HSE06 + spin-orbit coupling predicts that hole-type charge carriers in scrutinyite-type SnO2 has a thermopower at room temperature for a doping level of 1e+18 cm⁻³ of 822 μV/K, a thermopower at room temperature for a doping level of 1e+19 cm⁻³ of 624 μV/K, a thermopower at room temperature for a doping level of 1e+20 cm⁻³ of 427 μV/K and a thermopower at room temperature for a doping level of 1e+21 cm⁻³ of 244 μV/K. r2SCAN with HSE06 band edges gives a Nb-on-Ti substitution in sphene (CaTiSiO5) (space group C2/c) (remark: further charges may be stable) a (+/0) thermodynamic transition level below the conduction band edge of 0.71 eV.